With PBEsol, we obtain for LaCuAuGe2 in I-4m2, No. 119 a lowest optical phonon at the zone centre (negative if imaginary) of 26.09 cm⁻¹, a resistivity from phonons at 300 K (in the basal plane) of 23.77 μΩ cm, a resistivity from phonons at 300 K (along c) of 21.84 μΩ cm, an electron-phonon coupling constant λ of 0.423 and an electrons' mean free path at 300 K of 8.591 nm. With HSE06, we obtain for Mg2HgZn2S5 in R3m, No. 160 (in the Mg2HgZn2Se5 lattice) a lowest optical phonon at the zone centre (negative if imaginary) of 31.97 cm⁻¹. With PET-OMat-S (machine-learned potential), we obtain for IrSi2 in I4/mcm a lowest optical phonon at the zone centre (negative if imaginary) of 71.68 cm⁻¹. Calculations on cinnabar (mercury(II) sulfide) (+1.6% (11-20) biaxial strain) with PET-MAD-S 1.6+D3(BJ) (machine-learned potential) yield a lowest optical phonon at the zone centre (negative if imaginary) of 36.43 cm⁻¹.